{"compound": "H-terminated Si(110) (one H per surface Si atom)", "system": "etch step (*Si)SiH3 + *Si-H → *Si-*Si + SiH4(g) (SiH4 leaving, with a neighbour's H; once the site has reacted with 2 H2), simulation cell of 1.25 nm²", "method": "r2SCAN+rVV10", "remark": "its k-points omit Γ, so the gap may be too wide; the saddle covers only part of the step", "calculated thin-slab bandgap (transition state, surface states included) [eV]": 0.92}
{"compound": "SiO2(101) (α-cristobalite, 4.9 single silanols/nm²)", "system": "reaction Ge-O-H* + ZrCl4 → Ge-O-ZrCl3* + HCl (next cycle's ligand exchange; following O-H* + GeCl4 → O-GeCl3* + HCl and then O-GeCl3* + H2O → O-GeCl2(OH)* + HCl and then O-GeCl2(OH)* + H2O → O-GeCl(OH)2* + HCl and then O-GeCl(OH)2* + H2O → O-Ge(OH)3* + HCl; the grafted Ge is bonded to one O of the surface), in-plane supercell area of 1.63 nm²", "method": "HSE06-D3(BJ)//r2SCAN+rVV10", "calculated E_LUMO − E_HOMO of the thin slab before the step (surface states counted) [eV]": 7.57, "position of the slab's highest filled level on the vacuum scale prior to the reaction step [eV]": -9.00, "pre-reaction slab LUMO (vs. vacuum) [eV]": -1.44, "calculated electronic gap of the thin slab model with its surface states in the TS structure [eV]": 5.51, "calculated E_gap (thin slab, incl. surface states, after reaction, any gas product removed) [eV]": 5.80, "slab HOMO energy vs. vacuum after reaction (any gas-phase product removed) [eV]": -8.45}
{"compound": "Si0.5Ge0.5(100), with OH on each dimer's Si and H on its Ge, on alternate sides of the row", "system": "etch step (*GeH)(*Si)2Si(OH) + HF(g) + H2O(g) → (*GeH)(*Si)2SiF + H2O(g) + H2O(g) (HF replacing OH, with H2O as the proton's relay), at the Si that starts bonded to O at 1.66, Si at 2.35, Si at 2.36 and Ge at 2.47 Å, whose 1.66 Å bond breaks, 1.22 nm² cell", "method": "HSE06-D3(BJ)//r2SCAN+rVV10", "remark": "its k-points omit Γ, so the gap may be too wide; one random arrangement of the alloy", "calculated thin-slab energy gap before the reaction step, taking surface states into account [eV]": 1.89, "vacuum-referenced highest occupied eigenvalue of the slab prior to the step [eV]": -4.99, "E_LUMO (slab, before reaction, vs. vacuum) [eV]": -3.10, "calculated gap between the highest occupied and lowest unoccupied levels of the thin slab, surface states included, after the step and loss of any gaseous product [eV]": 1.89, "slab HOMO energy vs. vacuum after reaction, with any gas-phase product removed [eV]": -5.25, "E_LUMO − E_vac of the slab (after the step, any gaseous product desorbed) [eV]": -3.36}
{"compound": "hydroxylated monoclinic ZrO2 (-111) with a bridging OH density of 4.5 nm⁻²", "system": "reaction O-H* + (O)2Zr(NEtMe)2* → (O)3Zr(NEtMe)* + HNEtMe (later ligand exchange; following O-H* + Zr(NEtMe)4 → O-Zr(NEtMe)3* + HNEtMe and then O-H* + O-Zr(NEtMe)3* → (O)2Zr(NEtMe)2* + HNEtMe; the grafted Zr is bonded to four O of the surface), in-plane supercell area of 1.33 nm²", "method": "HSE06-D3(BJ)//r2SCAN+rVV10", "remark": "may be largely strain", "calculated E_gap (thin slab, incl. surface states, after reaction, any gas product removed) [eV]": 4.20, "slab HOMO energy vs. vacuum after reaction (any gas-phase product removed) [eV]": -5.76, "E_LUMO of the reacted slab vs. vacuum (any gas-phase product removed) [eV]": -1.56}
{"compound": "β-Si3N4(0001) surface with 6.0 NH2/nm² and 6.0 NH/nm²", "system": "reaction N-H* + Al(NMe2)3 → N-Al(NMe2)2* + HNMe2 (first ligand exchange), in-plane supercell area of 1.50 nm²", "method": "HSE06-D3(BJ)//r2SCAN+rVV10", "calculated E_LUMO − E_HOMO of the thin slab before the step (surface states counted) [eV]": 4.14, "position of the slab's highest filled level on the vacuum scale prior to the reaction step [eV]": -4.86, "pre-reaction slab LUMO (vs. vacuum) [eV]": -0.72, "calculated electronic gap of the thin slab model with its surface states in the TS structure [eV]": 4.14, "calculated E_gap (thin slab, incl. surface states, after reaction, any gas product removed) [eV]": 4.22, "slab HOMO energy vs. vacuum after reaction (any gas-phase product removed) [eV]": -5.02}
{"compound": "H-terminated Ge(110) (one H per surface Ge atom)", "system": "etch step F2(g) → F (on a further Ge) + F (on a further H), with the surface's Ge-Ge and Ge-H parted, which frees HF, with the surface's Ge-Ge formed (the first reaction of F2 near the Ge-Ge back bond of (*Ge)(*GeH)GeF2; once the site has reacted with 1 HF), simulation cell of 1.36 nm²", "method": "HSE06-D3(BJ)//r2SCAN+rVV10", "remark": "its electronic state is in doubt; its k-points omit Γ, so the gap may be too wide; the saddle may be that of another motion", "calculated thin-slab bandgap (transition state, surface states included) [eV]": 1.33}
{"compound": "otherwise clean AlN(11-20)", "system": "reaction NH3(g) + Cl* → NH2* + HCl(g) (exchange with a surface group; the molecule's H atom bonds to the surface group's Cl atom, and the rest of the molecule stays on the surface) at a surface Al atom, a neighbouring N bears H, 1.07 nm² cell", "method": "HSE06-D3(BJ)//r2SCAN+rVV10", "remark": "its k-points omit Γ, so the gap may be too wide", "calculated E_LUMO − E_HOMO of the thin slab before the step (surface states counted) [eV]": 4.35, "position of the slab's highest filled level on the vacuum scale prior to the reaction step [eV]": -6.75, "pre-reaction slab LUMO (vs. vacuum) [eV]": -2.40, "calculated E_gap (thin slab, incl. surface states, after reaction, any gas product removed) [eV]": 4.21, "slab HOMO energy vs. vacuum after reaction (any gas-phase product removed) [eV]": -6.02, "E_LUMO of the reacted slab vs. vacuum (any gas-phase product removed) [eV]": -1.81}
{"compound": "hydroxylated wurtzite ZnO(0001), with 5.6 bridging OH per nm²", "system": "etch step *Zn + *OH + HF(g) + NH3(g) → *Zn-F + H2O(g) + NH3(g) (HF turning OH into H2O, with NH3 as the proton's relay), 1.08 nm² cell", "method": "HSE06-D3(BJ)//r2SCAN+rVV10", "remark": "the polar slab has an unscreened field", "calculated thin-slab energy gap before the reaction step, taking surface states into account [eV]": 2.83, "vacuum-referenced highest occupied eigenvalue of the slab prior to the step [eV]": -5.01, "E_LUMO (slab, before reaction, vs. vacuum) [eV]": -2.18, "calculated gap between the highest occupied and lowest unoccupied levels of the thin slab, surface states included, after the step and loss of any gaseous product [eV]": 2.86, "slab HOMO energy vs. vacuum after reaction, with any gas-phase product removed [eV]": -6.35, "E_LUMO − E_vac of the slab (after the step, any gaseous product desorbed) [eV]": -3.49}
{"compound": "hydroxylated monoclinic HfO2(-111) surface bearing 2.3 terminal OH, 2.3 bridging OH and 2.3 H2O per nm²", "system": "reaction O-H* + WF6 → O-WF5* + HF (first ligand exchange), in-plane supercell area of 1.31 nm²", "method": "HSE06-D3(BJ)//r2SCAN+rVV10", "calculated E_LUMO − E_HOMO of the thin slab before the step (surface states counted) [eV]": 5.85, "position of the slab's highest filled level on the vacuum scale prior to the reaction step [eV]": -7.28, "pre-reaction slab LUMO (vs. vacuum) [eV]": -1.43, "calculated electronic gap of the thin slab model with its surface states in the TS structure [eV]": 3.78}
{"compound": "GaN(10-10) surface with one terminal Ga-F bond per top-layer Ga and one terminal N-H bond per top-layer N", "system": "etch step *Ga + *NH + HF(g) + NH3(g) → *Ga-F + *NH-H + NH3(g) (HF splitting its H-F bond over Ga and NH, with NH3 as the proton's relay), simulation cell of 0.99 nm²", "method": "HSE06-D3(BJ)//r2SCAN+rVV10", "remark": "the product has a lower form", "calculated gap between the highest occupied and lowest unoccupied levels of the thin slab, surface states included, after the step and loss of any gaseous product [eV]": 3.86, "slab HOMO energy vs. vacuum after reaction, with any gas-phase product removed [eV]": -8.99, "E_LUMO − E_vac of the slab (after the step, any gaseous product desorbed) [eV]": -5.13}
{"compound": "fluorinated bixbyite Y2O3(111) surface with 3.1 bridging F/nm²", "system": "etch step *YF2 + *O + HF(g) + HF(g) → *YF2-F + *O-H + HF(g) (HF splitting its H-F bond over YF2 and O, with a second HF as the proton's relay), simulation cell of 1.94 nm²", "method": "r2SCAN+rVV10", "calculated thin-slab energy gap before the reaction step, taking surface states into account [eV]": 4.25, "calculated gap between the highest occupied and lowest unoccupied levels of the thin slab, surface states included, after the step and loss of any gaseous product [eV]": 4.26}
{"compound": "clean, unpassivated diamond(100) (2 × 1) with non-buckled dimers", "system": "etch step NF3(g) → F (on 1 C) + NF2 (near the surface, with no covalent bond to it) (NF3 breaking its N-F bond), simulation cell of 1.01 nm²", "method": "HSE06-D3(BJ)//r2SCAN+rVV10", "remark": "its k-points omit Γ, so the gap may be too wide; r2SCAN+rVV10's magnetism here may be an artefact", "calculated thin-slab energy gap before the reaction step, taking surface states into account [eV]": 2.64, "vacuum-referenced highest occupied eigenvalue of the slab prior to the step [eV]": -6.36, "E_LUMO (slab, before reaction, vs. vacuum) [eV]": -3.73, "calculated thin-slab bandgap (transition state, surface states included) [eV]": 2.23}
{"compound": "clean (110) face of SnO2 in the tetragonal rutile structure", "system": "etch step *Sn + *OH + HF(g) → *Sn-F + H2O(g) (HF turning OH into H2O; once the site has reacted with 1 HF), simulation cell of 1.29 nm²", "method": "HSE06-D3(BJ)//r2SCAN+rVV10", "remark": "sensitive to the slab's thickness", "calculated thin-slab energy gap before the reaction step, taking surface states into account [eV]": 2.44, "vacuum-referenced highest occupied eigenvalue of the slab prior to the step [eV]": -8.72, "E_LUMO (slab, before reaction, vs. vacuum) [eV]": -6.28, "calculated gap between the highest occupied and lowest unoccupied levels of the thin slab, surface states included, after the step and loss of any gaseous product [eV]": 2.27, "slab HOMO energy vs. vacuum after reaction, with any gas-phase product removed [eV]": -9.13, "E_LUMO − E_vac of the slab (after the step, any gaseous product desorbed) [eV]": -6.86}